Computed values

substitutional Ir impurity at a lattice site 2.1 Å beneath the (110) surface of Mo / r2SCAN+rVV10 on rescaled rev-vdW-DF2 geometries (remark: the same calculation in rev-vdW-DF2 missed its lab check on pure metals) / substitution energy of Ir for Mo relative to bulk Ir and bulk Mo 0.37 eV / E_seg (vs. equivalent site 4.4 Å deep, negative when this site is preferred) 0.06 eV